Computed values

When aqueous [V(OH)3(H2O)3] (octahedral, triplet) is calculated with B3LYP-D4/C-PCM with no outer waters, the shortest bond distance r(V–OH) is 1.895 Å, the longest V–O(hydroxo) distance is 1.935 Å, the shortest V–O(water) distance is 2.143 Å and the longest V–O(aqua) distance is 2.288 Å.